r²SCAN+rVV10 gives Rb$_2$KH$_2$(BH$_4$) (P3m1) a ħω_ph at 90% of cumulative ionic screening of 86 meV.